Simulation summary

At the PBEsol+SOC level, a (100) film of Ni2Si (around 8 Å in thickness) shows a workfunction of 4.85 eV.
At the r2SCAN meta-GGA level, the (100) surface plane of tetragonal SrZnSb2 (I4/mmm) (10.9 Å thick layer) shows a workfunction of 3.99 eV.
According to HSE06 hybrid DFT, a (100) film of SnAs (about 8 Å thick, with gallium in place of the outermost tin) (remark: doubtful) has a workfunction of 4.64 eV.
At the r2SCAN meta-GGA level, the (100) surface plane of tetragonal NpRh2Ge2 (I4/mmm) (6.1 Å thick layer) (remark: doubtful: the cell isn't fully relaxed) shows a workfunction of 4.01 eV.
According to DFT (PBEsol), the (110) surface plane of tetragonal Hf4Ru5Sn (P4/mmm) (9.1 Å thick layer) has a workfunction of 4.46 eV.
At the HSE06 hybrid DFT level, the (001) surface plane of monoclinic VMo4 (C2/m) (10.7 Å thick layer) shows a workfunction of 3.89 eV.
At the HSE06 hybrid DFT level, the (010) surface plane of orthorhombic La3Pd3Ge (Imm2) (10.8 Å thick layer) shows a workfunction of 3.18 eV.
According to DFT-LDA, the (110) surface plane of tetragonal TaRuO4 (I41md) (9.6 Å thick layer) (remark: doubtful) has a workfunction of 6.20 eV.
According to HISS, the (010) surface plane of orthorhombic AgCu5 (Cmmm) (10.9 Å thick layer) has a workfunction of 4.40 eV.
According to optB88-vdW, the (10-10) surface plane of hexagonal Ca2Pd6Sb3 (P-62m) (19.7 Å thick layer) has a workfunction of 3.85 eV.
According to r2SCAN meta-GGA, the (001) surface plane of monoclinic PtSbAs (P21/c) (12.5 Å thick layer) has a workfunction of 4.95 eV.
According to HSE06 hybrid DFT, the (110) surface plane of tetragonal Ti3RuPd4 (P4/mmm) (6.7 Å thick layer) has a workfunction of 4.40 eV.